Simulation summary

DFT (r2SCAN) predicts that ScHfAl in P63/mmc has a G of 56 GPa and a modulus of elasticity of 140 GPa.
DFT (r2SCAN) predicts that Mg2SeS in I-42d has a magnetization M of 0.00 Bohr magnetons per atom.
DFT (r2SCAN) gives Sc2Te3 in Fddd (temperature: 300) a c-axis lattice thermal conductivity at room temperature from the Boltzmann transport equation with r2SCAN of 3.01 W/m·K.
DFT (r2SCAN) gives O7Ta2Zr in #5 (temperature: 300) a c-axis lattice thermal conductivity at room temperature from the Boltzmann transport equation with r2SCAN of 4.03 W/m·K.
first-order quasi-harmonic phonons in HSE06 (with r²SCAN's k-mesh correction) gives AlGe2K3Na2S8 in #1 a fraction of the positive contribution to thermal expansion canceled by modes with negative Grüneisen parameters at room temperature (HSE06) of 0.00 %.
DFT (r2SCAN) predicts that C2Mo3 (012) in #31 has a specific surface energy of 2.76 J m⁻².
Boltzmann equation in r²SCAN+rVV10 gives AsIn3S3 in #8 a Wigner coherence term as a fraction of the total lattice thermal conductivity at room temperature (r2SCAN, Boltzmann transport) of 3.09 %, an anisotropy factor κ_lat(max)/κ_lat(min) at room temperature from the BTE with the r2SCAN meta-GGA of 2.92, a lattice thermal conductivity along the least conductive direction at room temperature (BTE, r2SCAN) of 1.27 W/m·K, a mean relative spectral width of the phonon modes at room temperature from Boltzmann transport theory at the r²SCAN level of 2.55 % and a directionally averaged lattice thermal conductivity κL at room temperature from the r2SCAN phonon BTE of 2.48 W/m·K.
DFT (r2SCAN) gives Mo3O4 in P63/m a density of 6.69 g/cm3, an energy above the convex hull of competing phases of 276 meV per atom, a cohesive energy per atom of 5.57 eV/atom and a total DOS at the Fermi energy of 0.17 per eV per atom.
r²SCAN+rVV10 predicts that laitakarite (Bi4SSe2) has a G of 19 GPa and a modulus of elasticity of 48 GPa.
DFT (r2SCAN) predicts that the (0001) surface of PbBiTe4 in R-3m has a specific surface energy of 0.05 J m⁻².
DFT (r2SCAN) predicts that AsHgK2SbSr in #26 has a compression modulus of 24 GPa.
evGW0 gives defect chalcopyrite HgIn2Te4 a calculated bandgap of 1.52 eV. In the lab, HgIn2Te4 (I-4) shows a band gap of 0.86 eV (defect chalcopyrite (uncertain), 298 K).
DFT (r2SCAN) predicts that ZrTiSi in P-62m has a cell volume per atom of 17.6 Å³/atom.
r²SCAN, of the electrons alone, at long wavelengths predicts that B8Ca3MgO16 in #4 has a refractive index n of 1.658 and an optical anisotropy Δn of 0.080.
perturbation theory (r²SCAN) gives shandite Co3InS2Sn an electronic contribution to the dielectric constant as entered in AMSET of 30.4.
DFT (r2SCAN) gives Al2N4W (101) in #122 a specific surface energy of 1.78 J m⁻².